Relaxed structures from a DFT study of these cases:
- an O vacancy with 2 N in place of 2 O beside it near the interface of amorphous SiO2 on amorphous InGaZnO4
- an O vacancy near the interface of amorphous SiO2 on amorphous InGaZnO4

They can include metastable forms and reference structures, such as a clean host or a free molecule. Learned potentials proposed many of the starting structures, and made any amorphous part.

A periodic cell (Ga20In20N2O147Si35Zn20, charge +1, net moment 1 μB), relaxed in r2SCAN:
244
Lattice="11 0 0 0 11 0 0 0 26.3236" pbc="T T T"
Si 9.314 10.084 0.083
O 7.618 9.969 0.152
O 4.712 10.273 0.151
O 9.758 0.545 0.467
O 6.732 1.904 0.463
O 1.557 7.479 0.514
O 4.64 3.754 0.607
Zn 0.473 5.794 0.559
Ga 6.285 0.159 0.707
Zn 8.841 2.14 0.661
O 2.151 2.517 0.724
O 2.036 10.416 0.796
In 5.421 5.797 0.927
O 9.573 6.01 1.022
O 10.01 9.029 1.133
O 6.681 7.454 1.161
In 8.673 7.572 1.924
Ga 0.919 8.773 1.856
Zn 3.015 3.906 1.951
In 1.869 1.032 2.169
O 9.061 3.283 2.191
O 1.1 4.782 2.195
O 6.07 10.845 2.478
Zn 4.595 9.446 2.581
O 4.315 5.465 2.686
O 2.68 8.503 2.805
Ga 10.703 3.687 2.856
O 10.955 7.531 3.086
O 0.711 10.297 3.131
O 6.021 2.949 3.171
O 0.479 2.098 3.335
O 3.502 10.977 3.264
O 3.168 2.572 3.396
Zn 7.87 2.581 3.495
Zn 3.672 7.064 3.707
O 8.202 8.615 3.677
Ga 5.578 4.608 3.799
Zn 7.417 10.357 3.824
In 5.02 1.286 3.929
O 7.042 5.735 3.911
Zn 0.85 5.977 3.864
Ga 2.251 9.892 4.114
O 8.579 0.891 4.211
O 5.13 8.321 4.155
O 10.365 4.638 4.477
In 10.661 0.661 4.625
Zn 6.838 7.521 4.791
In 10.009 8.25 4.804
O 2.436 6.24 4.954
Ga 2.537 2.278 5.113
O 6.168 -0.001 5.22
O 1.776 0.61 5.349
In 8.43 5.064 5.374
O 4.799 4.721 5.476
O 7.342 3.264 5.554
O 2.666 9.086 5.683
Zn 5.026 9.448 5.838
O 10.602 9.918 5.793
O 4.259 2.013 5.852
O 8.64 7.07 5.912
O 1.833 3.66 6.128
O 0.251 7.105 6.164
In 7.957 1.298 6.295
O 10.162 1.92 6.277
Zn 10.873 3.727 6.263
Ga 3.132 4.993 6.261
Ga 1.981 7.589 6.499
Ga 5.658 3.575 6.697
O 6.191 8.021 6.763
In 1.963 10.559 7.212
O 9.481 4.86 7.298
O 3.196 6.462 7.415
O 8.109 10.527 7.431
O 6.147 1.89 7.493
Ga 10.04 6.714 7.529
O 4.258 10.229 7.478
Ga 4.486 1.06 7.557
Zn 9.99 9.928 7.637
O 6.559 4.981 7.668
Zn 5.292 6.619 7.823
Ga 7.494 8.805 7.81
O 3.98 3.969 7.929
O 2.738 1.34 8.119
O 1.71 8.676 8.209
Zn 10.421 1.738 8.298
O 8.526 2.286 8.328
O 9.22 8.201 8.342
O 0.314 0.028 8.477
Ga 8 4.091 8.543
Ga 2.483 3.052 8.631
O 0.641 3.287 8.797
O 0.425 6.212 8.801
Ga 6.861 1.482 9.212
O 4.465 7.683 9.349
In 2.328 7.016 9.422
O 6.826 9.04 9.53
O 5.061 0.799 9.558
In 4.769 9.723 9.577
Ga 10.848 4.719 9.666
O 6.695 3.279 9.871
Zn 4.972 4.22 9.937
O 9.009 4.808 9.944
Zn 1.074 9.728 10.006
O 3.254 3.115 10.385
O 7.768 0.643 10.552
O 3.547 5.735 10.723
In 8.475 9.657 10.658
O 6.286 5.831 10.755
O 2.967 10.243 10.78
O 10.456 10.285 10.945
Ga 4.938 6.973 11.038
O 1.485 8.023 11.135
In 3.489 1.218 11.207
Ga 8.007 5.64 11.326
O 0.549 4.931 11.382
O 9.795 2.319 11.547
Zn 2.431 4.399 11.63
In 7.69 2.449 11.669
O 9.07 7.08 11.666
Ga 10.786 0.818 11.941
O 4.802 8.54 12.01
O 5.679 2.037 12.123
O 1.437 1.621 12.165
In 0.215 6.868 12.397
Zn 10.227 3.889 12.509
O 7.976 4.303 12.639
O 7.671 9.504 12.558
In 2.763 8.881 12.765
O 3.705 1.086 13.362
Zn 8.495 7.851 13.378
O 2.755 4.265 13.53
O 2.173 6.847 13.498
Ga 5.82 9.239 13.475
Zn 8.097 0.037 13.617
O 10.123 0.041 13.553
Si 5.282 1.462 13.593
O 10.329 8.312 13.651
O 6.1 0.054 13.834
O 10.292 5.466 13.753
O 1.407 9.901 13.904
O 4.663 6.237 14.008
O 8.367 1.875 14.08
In 2.072 2.238 14.094
Si 3.108 5.723 14.216
N 6.793 7.727 14.199
Si 10.863 9.726 14.235
O 10.94 3.055 14.416
O 4.123 9.252 14.515
O 5.513 2.549 14.724
In 7.141 3.759 14.692
Si 9.549 2.332 15.128
Si 10.32 4.63 15.121
Si 5.834 6.625 15.123
N 8.991 3.812 15.713
O 6.53 5.348 15.68
O 3 5.607 15.815
O 10.243 9.715 15.758
Si 3.936 9.848 16.04
O 2.132 2.439 16.08
O 10.017 1.242 16.191
O 0.219 5.367 16.204
O 2.764 10.95 16.164
O 5.592 7.548 16.42
O 5.364 10.512 16.441
O 7.914 10.776 16.653
Si 9.54 10.787 16.74
Si 2.463 1.251 17.102
O 4.475 3.879 17.219
O 3.586 8.761 17.204
Si 6.491 0.214 17.338
Si 3.391 5.062 17.284
O 6.295 1.833 17.373
Si 0.524 5.321 17.789
Si 4.692 7.703 17.76
O 3.769 1.521 18.034
Si 4.99 2.579 18.02
O 1.992 4.666 18.003
O 1.252 0.999 18.131
O 4.055 6.273 18.13
O 10.041 10.591 18.249
O 0.529 6.861 18.306
O 10.423 4.454 18.582
O 6.4 10.727 18.88
Si 10.991 0.644 19.05
O 5.597 8.244 19.005
O 10.058 1.936 19.344
O 5.384 3.031 19.522
O 2.527 8.046 19.664
Si 10.273 3.452 19.841
Si 1.083 7.312 19.752
Si 5.741 9.636 19.867
O 4.218 9.938 20.355
O 0.495 10.984 20.421
O 3.118 3.994 20.491
O 0.097 8.362 20.492
O 1.259 5.976 20.634
O 0.629 3.448 20.714
Si 4.695 3.808 20.746
O 9.035 3.955 20.77
O 5.298 5.305 20.908
Si 3.275 8.755 20.921
Si 1.74 4.522 21.127
O 6.583 9.623 21.248
Si 0.598 9.667 21.335
O 4.088 7.606 21.728
O 2.123 9.416 21.835
O 4.908 2.974 22.108
Si 5.035 6.357 22.105
Si 8.773 3.861 22.358
O 6.493 6.913 22.475
O 10.725 9.875 22.65
O 7.491 2.939 22.653
O 1.898 4.664 22.724
O 5.976 0.743 22.833
Si 6.636 10.263 22.759
O 8.924 7.97 22.858
Si 6.043 2.331 23.05
O 10.132 3.336 23.051
O 8.523 5.328 23.072
O 8.215 10.509 23.067
Si 7.876 6.82 23.256
O 4.368 5.528 23.355
Si 9.379 9.449 23.383
Si 2.914 5.026 23.91
O 5.971 9.309 23.862
O 5.698 2.74 24.584
Si 10.57 3.389 24.612
O 2.363 6.319 24.737
O 0.745 2.304 24.83
O 2.979 3.67 24.808
O 7.62 6.905 24.866
O 9.687 9.457 24.962
O 2.84 9.065 25.081
O 3.003 0.898 25.15
O 10.915 4.889 25.184
Si 2.252 2.345 25.434
O 9.145 3.138 25.384
In 6.209 8.414 25.649
In 8.718 5.23 25.674
Si 2.761 7.554 25.71
Si 3.131 10.448 25.913
Si 5.927 3.186 26.117
O 4.315 7.266 26.198
O 6.85 4.538 26.261

A periodic cell (Ga20In20N2O147Si35Zn20, charge +4, net moment 2 μB), relaxed in r2SCAN:
244
Lattice="11 0 0 0 11 0 0 0 26.3236" pbc="T T T"
Si 9.353 10.099 0.119
O 4.769 10.293 0.102
O 7.664 9.986 0.252
O 6.762 1.908 0.384
O 9.835 0.551 0.504
Zn 8.896 2.143 0.474
O 4.69 3.755 0.54
Zn 0.509 5.806 0.528
O 1.624 7.48 0.529
Ga 6.301 0.177 0.722
O 2.184 2.514 0.716
O 2.114 10.403 0.812
In 5.468 5.803 0.9
O 9.612 6.007 1.017
O 6.725 7.462 1.137
O 10.068 9.033 1.153
Zn 3.078 3.884 1.921
In 8.695 7.582 1.885
Ga 0.964 8.767 1.851
O 9.156 3.204 2.092
In 1.894 1.015 2.158
O 1.128 4.749 2.175
O 6.054 10.86 2.508
Zn 4.596 9.447 2.637
O 4.357 5.441 2.68
Ga 10.754 3.634 2.823
O 2.734 8.498 2.844
O 0.017 7.517 3.102
O 0.754 10.307 3.128
O 6.088 2.902 3.23
Zn 7.914 2.431 3.262
O 3.495 10.993 3.348
O 0.572 2.096 3.434
O 3.232 2.624 3.472
Zn 3.706 7.032 3.722
O 8.204 8.563 3.691
Ga 5.579 4.563 3.812
Zn 0.885 5.93 3.795
Zn 7.412 10.302 3.824
O 7.05 5.674 3.934
In 5.034 1.278 3.978
O 8.568 0.861 4.207
O 5.164 8.298 4.232
Ga 2.251 9.864 4.152
O 10.385 4.528 4.489
In 10.649 0.619 4.602
Zn 6.859 7.457 4.827
In 9.989 8.133 4.802
O 2.423 6.187 4.956
Ga 2.533 2.244 5.137
In 8.435 4.938 5.325
O 6.196 10.989 5.291
O 1.746 0.608 5.466
O 4.822 4.686 5.511
O 7.278 3.224 5.748
O 2.679 9.048 5.717
O 10.655 9.829 5.7
O 4.263 1.97 5.937
O 8.628 6.955 5.926
Zn 5.057 9.388 5.917
Zn 10.816 3.574 6.239
O 0.2 7.014 6.208
In 7.817 1.217 6.307
O 1.837 3.57 6.337
Ga 3.152 4.992 6.258
O 10.027 1.769 6.384
Ga 1.926 7.551 6.493
Ga 5.664 3.552 6.776
O 6.183 7.996 6.913
O 9.418 4.679 7.303
In 2.036 10.501 7.274
O 3.184 6.458 7.421
Zn 10.01 10.217 7.423
O 8.154 10.341 7.382
Ga 9.981 6.505 7.513
Ga 4.525 1.039 7.597
O 4.277 10.218 7.557
O 6.156 1.871 7.723
O 3.959 3.952 7.92
O 6.445 4.867 7.977
Zn 5.268 6.632 7.978
Ga 7.496 8.726 7.98
O 1.582 8.622 8.167
O 2.779 1.318 8.296
Zn 10.339 1.742 8.407
Ga 2.353 3.118 8.426
O 0.32 0.041 8.479
O 8.788 7.495 8.623
O 8.469 2.213 8.676
Ga 8.001 4.038 8.697
O 0.424 6.138 8.834
O 0.548 3.225 8.928
In 2.337 7.021 9.392
O 4.408 7.686 9.457
Ga 6.829 1.523 9.563
Zn 4.937 4.276 9.74
O 6.926 9.203 9.705
In 4.809 9.667 9.673
O 5.066 0.737 9.753
Ga 10.849 4.707 9.796
Zn 0.769 9.667 9.911
O 9.007 4.964 9.997
O 6.597 3.305 10.237
O 3.058 3.138 10.296
Ga 8.214 6.662 10.256
O 2.647 10.182 10.515
In 3.104 1.155 10.596
O 3.648 5.654 10.612
O 6.495 6.259 10.613
O 10.244 10.47 10.919
O 7.541 0.756 11.146
O 1.361 8.048 11.064
In 8.287 9.75 11.206
Ga 4.934 6.911 11.277
O 0.632 4.991 11.5
O 9.121 7.636 11.53
Zn 2.562 4.418 11.628
O 9.534 2.628 11.714
O 4.726 8.826 11.821
Ga 10.345 0.982 11.934
In 7.489 2.713 12.113
O 0.99 1.833 12.409
In 0.194 7.005 12.4
In 2.651 9.15 12.488
O 3.595 0.607 12.599
Zn 10.936 3.578 12.628
O 5.467 2.707 12.871
O 7.245 5.267 13.147
O 4.66 6.511 13.165
O 7.443 9.168 13.242
Si 4.831 1.298 13.407
Ga 5.624 9.351 13.351
O 9.698 0.08 13.5
O 2.898 4.592 13.537
O 2.108 7.22 13.536
Zn 8.585 7.599 13.484
O 5.99 0.202 13.574
O 10.033 5.856 13.704
O 1.234 10.233 13.736
O 10.32 8.456 13.806
Si 3.28 6.186 13.938
In 1.971 1.209 14.134
N 7.342 6.088 14.067
Zn 7.834 0.231 14.22
O 8.06 2.268 14.221
Si 10.688 9.952 14.219
O 4.116 9.234 14.439
O 10.555 3.465 14.586
In 4.562 3.798 14.613
O 4.007 1.796 14.733
Si 10.229 5.059 15.072
Si 9.096 2.89 15.292
O 6.17 4.302 15.635
O 3.597 5.875 15.555
N 8.778 4.531 15.834
Si 7.297 5.363 15.805
O 10.379 10.253 15.784
O 1.587 1.409 16.08
O 0.309 5.661 16.067
Si 4.231 9.526 16.059
O 5.418 10.605 16.191
O 7.874 10.958 16.34
O 9.585 1.793 16.361
Si 9.478 0.207 16.732
O 2.873 10.144 16.659
O 7.005 6.628 16.77
O 4.811 8.206 16.769
O 4.045 3.695 16.903
Si 3.621 5.28 17.104
Si 6.463 0.277 17.195
Si 2.341 0.598 17.249
O 6.107 1.86 17.242
Si 0.595 5.581 17.668
Si 5.749 7.247 17.677
O 2.182 5.276 17.783
O 3.631 1.345 17.908
Si 4.73 2.512 17.863
O 4.755 5.998 17.991
O 9.767 10.822 18.249
O 0.32 7.035 18.297
O 10.697 4.467 18.399
O 1.296 0.401 18.451
O 6.545 10.628 18.652
O 6.306 8.039 18.971
Si 10.874 0.594 19.189
O 10.219 2.06 19.222
O 5.146 3.157 19.265
O 2.511 7.95 19.474
Si 10.452 3.559 19.735
Si 1.012 7.38 19.719
Si 6.044 9.497 19.724
O 4.442 9.64 19.911
O 3.176 4.277 20.496
O 0.131 8.466 20.497
O 0.775 3.48 20.643
Si 4.726 3.89 20.648
O 9.206 4.105 20.626
O 1.132 6.027 20.583
Si 3.359 8.695 20.646
O 0.083 0.042 20.673
O 5.484 5.308 20.85
Si 1.754 4.647 21.133
O 6.726 9.713 21.156
Si 0.669 9.716 21.389
O 4.098 7.561 21.55
O 2.293 9.597 21.482
O 5.005 2.936 21.915
Si 5.09 6.367 22.021
Si 8.872 3.974 22.215
O 7.582 3.041 22.443
O 6.497 7.003 22.454
O 1.873 4.762 22.728
Si 6.879 10.344 22.68
O 6.193 0.807 22.767
O 8.98 8.012 22.833
Si 6.169 2.405 22.917
O 10.214 3.441 22.945
O 8.563 5.409 22.946
O 0.032 9.669 22.855
O 8.486 10.57 22.88
O 4.383 5.525 23.241
Si 7.906 6.878 23.201
Si 9.53 9.446 23.385
O 6.27 9.402 23.827
Si 2.954 5.047 23.882
O 5.823 2.854 24.451
Si 10.611 3.452 24.519
O 0.765 2.355 24.802
O 3.018 3.668 24.753
O 2.447 6.318 24.759
O 7.652 6.91 24.819
O 9.645 9.471 24.988
O 3.012 0.907 25.138
O 10.937 4.935 25.148
O 2.883 9.074 25.068
O 9.159 3.179 25.243
Si 2.273 2.361 25.408
In 8.759 5.27 25.634
In 6.289 8.454 25.613
Si 2.827 7.568 25.714
Si 3.178 10.459 25.895
Si 5.983 3.212 26.025
O 4.388 7.303 26.189
O 6.914 4.547 26.262

A periodic cell (Ga20In20N2O147Si35Zn20), relaxed in r2SCAN:
244
Lattice="11 0 0 0 11 0 0 0 26.3236" pbc="T T T"
O 6.873 4.537 0.034
O 7.613 9.961 0.137
Si 9.308 10.069 0.087
O 4.707 10.274 0.117
O 9.745 0.545 0.415
O 6.699 1.887 0.384
O 1.539 7.467 0.507
Zn 8.822 2.135 0.622
O 4.617 3.765 0.563
Zn 0.463 5.776 0.573
Ga 6.27 0.149 0.698
O 2.143 2.499 0.706
O 2.036 10.412 0.784
In 5.409 5.797 0.96
O 9.564 6.014 1.005
O 6.672 7.454 1.166
O 9.99 9.035 1.161
In 8.666 7.557 1.936
Ga 0.913 8.738 1.876
Zn 2.993 3.883 1.961
In 1.873 1.012 2.171
O 9.03 3.258 2.163
O 1.074 4.749 2.189
O 6.072 10.809 2.463
Zn 4.609 9.402 2.619
O 4.293 5.419 2.687
Ga 10.676 3.647 2.842
O 2.681 8.469 2.799
O 5.999 2.888 3.132
O 10.939 7.49 3.075
O 0.715 10.262 3.119
O 0.427 2.041 3.281
O 3.507 10.94 3.252
O 3.134 2.533 3.397
Zn 7.855 2.534 3.481
Zn 3.656 7.025 3.724
O 8.18 8.575 3.683
Ga 5.562 4.542 3.791
Zn 7.402 10.313 3.838
In 5.019 1.236 3.945
O 7.02 5.677 3.897
Zn 0.814 5.933 3.899
Ga 2.248 9.869 4.113
O 8.564 0.849 4.204
O 5.128 8.259 4.166
O 10.339 4.583 4.464
In 10.653 0.627 4.62
Zn 6.824 7.453 4.824
In 9.99 8.215 4.796
O 2.424 6.186 4.944
Ga 2.554 2.24 5.142
O 6.14 10.922 5.221
O 1.772 0.573 5.333
O 4.769 4.631 5.447
In 8.397 4.998 5.378
O 7.311 3.196 5.523
O 2.674 9.037 5.661
O 10.622 9.874 5.768
O 4.269 1.943 5.859
O 8.623 7.011 5.875
Zn 5.001 9.367 5.881
O 1.831 3.628 6.129
O 0.241 7.045 6.109
In 7.953 1.265 6.301
O 10.152 1.884 6.266
Zn 10.872 3.69 6.268
Ga 3.138 4.973 6.277
Ga 1.964 7.552 6.497
Ga 5.613 3.511 6.702
O 6.184 7.948 6.798
In 1.977 10.504 7.208
O 9.474 4.811 7.273
O 3.202 6.452 7.403
O 8.144 10.477 7.373
O 6.134 1.827 7.502
Ga 10.038 6.665 7.492
O 4.239 10.134 7.521
Ga 4.498 0.952 7.601
O 6.549 4.927 7.631
Zn 10.019 9.869 7.624
Ga 7.499 8.78 7.789
O 3.962 3.927 7.901
Zn 5.327 6.623 8.029
O 2.737 1.297 8.069
O 1.646 8.628 8.161
Zn 10.401 1.697 8.294
O 8.508 2.254 8.322
O 9.225 8.154 8.287
O 0.317 0 8.459
Ga 7.957 4.048 8.543
Ga 2.461 2.998 8.599
O 0.421 6.171 8.741
O 0.616 3.252 8.775
Ga 6.832 1.442 9.233
In 2.326 6.995 9.408
O 4.412 7.607 9.496
O 6.855 9.035 9.499
O 5.061 0.698 9.568
Ga 10.806 4.704 9.616
In 4.79 9.602 9.737
O 6.641 3.248 9.857
Zn 4.917 4.23 9.89
O 8.962 4.822 9.905
Zn 1.061 9.735 10.015
O 3.229 3.017 10.336
O 7.771 0.644 10.567
O 3.431 5.585 10.599
O 6.221 5.885 10.608
In 8.472 9.635 10.655
O 2.922 10.241 10.81
O 10.433 10.316 10.922
O 1.457 8.033 11.089
In 3.511 1.185 11.226
Ga 7.925 5.728 11.231
O 0.478 4.939 11.331
Ga 4.784 6.725 11.404
O 9.739 2.367 11.519
Zn 2.326 4.274 11.546
O 9.04 7.138 11.584
In 7.632 2.465 11.674
Ga 10.728 0.86 11.902
O 4.787 8.58 12.003
O 1.385 1.647 12.119
O 5.619 1.996 12.102
In 0.196 6.895 12.348
Zn 10.147 3.952 12.45
O 7.636 9.542 12.524
O 7.875 4.383 12.565
In 2.75 8.902 12.763
O 4.576 5.947 13.125
Zn 8.486 7.904 13.328
O 3.666 1.097 13.399
O 10.081 0.096 13.527
O 2.525 4.231 13.474
O 2.134 6.878 13.455
Ga 5.827 9.186 13.503
Zn 8.038 0.061 13.591
Si 5.252 1.463 13.602
O 10.347 8.37 13.606
O 10.221 5.518 13.687
O 6.047 0.05 13.853
Si 3.184 5.693 13.91
O 1.405 10.002 13.86
O 8.268 1.933 13.998
In 1.969 2.22 14.049
Si 10.86 9.791 14.184
N 6.88 7.855 14.309
O 10.83 3.093 14.43
In 6.993 4 14.538
O 4.112 9.152 14.572
O 5.525 2.612 14.671
Si 10.258 4.673 15.047
Si 9.382 2.42 15.086
O 3.411 5.685 15.531
N 8.845 3.946 15.6
Si 6.498 7.005 15.61
O 6.326 5.474 15.745
O 10.28 9.812 15.727
O 2.112 2.259 16.031
O 0.203 5.388 16.113
Si 3.967 9.745 16.087
O 9.82 1.343 16.187
O 5.333 10.548 16.41
O 2.712 10.72 16.359
O 7.886 10.688 16.657
Si 9.502 10.834 16.701
O 4.533 3.779 17.037
Si 3.618 5.097 17.022
O 6.288 7.737 17.006
Si 2.461 1.143 17.115
O 3.87 8.58 17.224
Si 6.48 0.148 17.34
O 6.327 1.766 17.414
O 2.17 4.803 17.71
Si 0.654 5.35 17.659
O 3.779 1.494 18.011
Si 5.001 2.55 17.954
O 4.365 6.161 18.003
Si 4.962 7.645 17.961
O 1.257 1.018 18.179
O 0.606 6.875 18.231
O 10.019 10.639 18.209
O 10.632 4.428 18.51
O 6.351 10.595 18.862
Si 10.961 0.664 19.04
O 10.048 1.972 19.33
O 5.373 3.104 19.433
O 5.55 8.137 19.391
Si 1.114 7.31 19.698
O 2.57 8.033 19.664
Si 10.344 3.484 19.791
Si 5.732 9.648 20.002
O 3.113 4.003 20.438
O 0.103 8.349 20.425
O 0.415 10.982 20.419
O 4.209 9.976 20.472
O 1.254 5.96 20.569
O 0.659 3.426 20.722
Si 4.693 3.841 20.682
O 9.111 4.054 20.696
O 5.26 5.347 20.891
Si 3.258 8.757 20.954
Si 1.753 4.527 21.104
Si 0.551 9.653 21.304
O 6.625 9.754 21.332
O 4.011 7.606 21.816
O 2.069 9.415 21.819
O 4.935 2.984 22.028
Si 5.003 6.369 22.115
Si 8.8 3.918 22.279
O 7.516 2.979 22.525
O 6.456 6.95 22.46
O 10.687 9.843 22.625
O 1.92 4.703 22.694
O 5.995 0.816 22.945
O 8.864 8.007 22.857
Si 6.65 10.34 22.859
Si 6.075 2.417 23.015
O 10.134 3.382 23.012
O 8.511 5.367 23.003
Si 7.838 6.835 23.24
O 8.226 10.563 23.191
O 4.385 5.506 23.366
Si 9.367 9.454 23.417
Si 2.921 5.017 23.907
O 5.96 9.342 23.899
O 5.761 2.927 24.521
Si 10.549 3.4 24.583
O 2.369 6.301 24.743
O 0.717 2.309 24.81
O 2.96 3.642 24.77
O 7.579 6.879 24.85
O 9.717 9.404 24.985
O 2.977 0.884 25.12
O 2.83 9.05 25.073
O 10.895 4.891 25.174
O 9.114 3.14 25.335
Si 2.227 2.329 25.418
In 8.702 5.231 25.673
Si 2.752 7.544 25.715
In 6.186 8.411 25.669
Si 3.122 10.44 25.9
Si 5.926 3.217 26.102
O 4.303 7.26 26.211

A periodic cell (Ga20In20N2O147Si35Zn20), relaxed in r2SCAN:
244
Lattice="11 0 0 0 11 0 0 0 26.3236" pbc="T T T"
O 6.875 4.544 0.001
Si 9.32 10.086 0.081
O 4.75 10.298 0.089
O 7.627 9.976 0.169
O 9.763 0.564 0.388
O 6.719 1.9 0.416
O 1.578 7.486 0.521
Zn 8.838 2.147 0.643
O 4.637 3.767 0.585
Zn 0.477 5.802 0.578
Ga 6.288 0.163 0.731
O 2.178 2.506 0.74
O 2.09 10.424 0.819
In 5.434 5.81 0.948
O 9.575 6.038 1.008
O 6.69 7.471 1.165
O 10.024 9.063 1.154
In 8.683 7.595 1.922
Ga 0.967 8.767 1.885
Zn 3.025 3.9 1.986
In 1.924 1.026 2.213
O 9.062 3.265 2.186
O 1.101 4.76 2.182
O 6.095 10.81 2.5
O 4.339 5.437 2.691
Zn 4.656 9.406 2.703
Ga 10.717 3.65 2.845
O 2.748 8.49 2.828
O 10.99 7.519 3.067
O 6.038 2.887 3.166
O 0.767 10.279 3.151
O 0.462 2.047 3.309
O 3.547 10.966 3.312
Zn 7.896 2.533 3.505
O 3.168 2.568 3.455
O 8.209 8.589 3.686
Ga 5.597 4.554 3.797
Zn 3.71 7.031 3.752
O 7.056 5.684 3.916
Zn 0.847 5.954 3.887
Zn 7.445 10.328 3.873
In 5.071 1.243 4.003
O 8.607 0.863 4.24
Ga 2.289 9.877 4.152
O 5.181 8.258 4.251
O 10.396 4.581 4.469
In 10.695 0.654 4.67
In 10.019 8.235 4.783
O 2.458 6.171 4.926
Zn 6.876 7.457 4.886
Ga 2.62 2.261 5.202
O 6.202 10.928 5.282
O 1.807 0.61 5.408
In 8.446 5 5.366
O 4.806 4.63 5.452
O 7.349 3.197 5.563
O 2.74 9.058 5.694
O 10.659 9.883 5.771
O 4.333 1.947 5.919
O 8.659 7.018 5.874
Zn 5.049 9.351 5.972
O 0.255 7.052 6.074
In 7.971 1.278 6.346
O 10.166 1.912 6.32
O 1.904 3.616 6.272
Zn 10.925 3.71 6.271
Ga 3.198 5.035 6.298
Ga 1.956 7.584 6.498
Ga 5.668 3.539 6.725
O 6.28 7.99 6.911
O 9.521 4.806 7.235
In 2.083 10.54 7.272
O 3.128 6.481 7.418
O 8.277 10.549 7.445
Ga 10.063 6.671 7.48
O 6.212 1.875 7.603
O 6.631 4.958 7.633
Zn 10.155 9.854 7.645
O 4.309 10.177 7.591
Ga 4.594 0.985 7.675
Ga 7.585 8.887 7.843
O 4.035 3.965 7.895
O 1.598 8.679 8.125
O 2.831 1.323 8.184
Zn 10.438 1.725 8.322
Zn 5.666 6.678 8.325
O 9.288 8.178 8.303
O 0.383 0.049 8.527
O 8.554 2.273 8.48
Ga 2.459 3.071 8.506
Ga 8.018 4.087 8.548
O 0.461 6.204 8.709
O 0.627 3.286 8.835
Ga 6.93 1.504 9.402
In 2.343 7.079 9.376
O 4.415 7.702 9.48
Ga 10.84 4.779 9.64
O 6.973 9.148 9.567
O 5.168 0.733 9.667
Zn 4.862 4.263 9.799
O 8.996 5.037 9.792
O 6.624 3.354 9.887
In 4.9 9.639 9.869
Zn 1.085 9.86 10.083
O 3.222 3.11 10.279
O 6.288 6.129 10.444
O 3.452 5.628 10.53
In 8.649 9.441 10.781
O 2.96 10.302 10.81
O 7.792 0.766 10.885
In 3.481 1.268 11.089
Ga 7.999 6.003 11.115
O 1.49 8.154 11.063
O 10.47 10.513 11.055
O 0.475 5.099 11.357
Ga 4.774 6.769 11.366
Zn 2.307 4.348 11.517
O 9.164 7.399 11.465
O 9.686 2.63 11.566
Ga 10.735 1.178 11.749
In 7.548 2.874 11.768
O 1.392 1.909 12.034
O 4.852 8.597 11.998
O 5.637 2.147 12.251
O 8.051 4.733 12.432
In 0.232 7.082 12.358
Zn 10.034 4.296 12.472
O 7.696 9.449 12.607
Zn 7.565 0.304 12.815
In 2.821 9.029 12.775
O 4.457 6.033 13.05
O 3.59 1.026 13.219
O 2.476 4.308 13.457
O 2.09 7.021 13.462
O 10.374 8.772 13.459
Si 5.151 1.337 13.584
Zn 8.635 7.959 13.596
Ga 5.928 8.906 13.607
O 10.303 0.691 13.715
O 5.884 10.894 13.651
O 10.178 5.872 13.765
O 1.468 10.26 13.802
Si 3.118 5.799 13.915
O 8.034 1.972 13.967
In 2.11 2.281 13.976
Si 10.941 10.091 14.182
N 6.999 7.568 14.381
O 10.207 3.39 14.48
O 4.135 9.064 14.543
Si 9.526 1.907 14.603
O 5.231 2.268 14.871
Si 9.809 4.99 15.079
In 6.69 3.581 15.289
O 5.661 5.326 15.436
O 3.145 5.75 15.542
Si 6.914 6.344 15.542
N 8.203 5.08 15.56
O 10.318 10.033 15.688
O 1.896 1.887 15.9
O 9.602 1.474 16.15
Si 4.086 9.606 16.077
O 10.967 5.276 16.155
O 5.302 10.654 16.275
O 2.723 10.392 16.485
O 7.824 10.709 16.61
Si 9.415 10.93 16.692
O 4.338 3.705 17.007
Si 3.564 5.14 16.983
O 6.745 7.056 17.038
Si 2.384 0.885 17.056
O 4.391 8.42 17.111
Si 6.425 0.188 17.269
O 6.255 1.834 17.361
Si 0.55 5.303 17.642
O 2.102 4.854 17.692
Si 5.388 7.371 17.842
O 3.692 1.368 17.908
Si 4.834 2.492 17.926
O 4.429 6.071 17.999
O 1.205 0.847 18.156
O 0.435 6.824 18.223
O 9.896 10.671 18.196
O 10.605 4.35 18.548
O 6.301 10.612 18.773
Si 10.911 0.601 19.057
O 5.867 8.026 19.269
O 10.048 1.929 19.37
O 5.216 2.993 19.412
O 2.481 7.931 19.532
Si 1.014 7.248 19.66
Si 10.341 3.437 19.84
Si 5.796 9.54 19.872
O 4.232 9.782 20.234
O 0.053 8.309 20.42
O 0.346 10.917 20.436
O 3.098 4.062 20.504
O 1.157 5.927 20.576
Si 4.663 3.779 20.695
O 9.102 4.009 20.735
O 0.66 3.377 20.767
Si 3.25 8.631 20.779
O 5.364 5.229 20.879
Si 1.706 4.529 21.143
Si 0.569 9.581 21.297
O 6.602 9.752 21.251
O 4.018 7.483 21.633
O 2.123 9.346 21.691
O 4.913 2.905 22.03
Si 5.026 6.298 22.047
Si 8.789 3.897 22.317
O 6.45 6.92 22.441
O 7.499 2.968 22.561
O 1.857 4.719 22.734
O 10.788 9.735 22.678
O 8.873 7.976 22.844
Si 6.699 10.311 22.781
O 6.031 0.775 22.945
Si 6.064 2.375 23.029
O 10.128 3.367 23.047
O 8.501 5.35 23.034
O 8.293 10.541 23.046
Si 7.826 6.826 23.236
O 4.363 5.476 23.304
Si 9.397 9.422 23.388
O 6.064 9.301 23.848
Si 2.91 5.029 23.905
O 5.736 2.874 24.538
Si 10.562 3.416 24.611
O 2.398 6.329 24.741
O 2.964 3.667 24.791
O 7.571 6.886 24.846
O 0.73 2.328 24.853
O 9.67 9.409 24.971
O 2.988 0.905 25.139
O 2.853 9.074 25.084
O 10.91 4.915 25.182
Si 2.244 2.349 25.447
O 9.131 3.166 25.371
In 8.713 5.256 25.671
Si 2.782 7.565 25.718
In 6.208 8.439 25.662
Si 3.155 10.461 25.913
Si 5.934 3.212 26.107
O 4.335 7.279 26.201
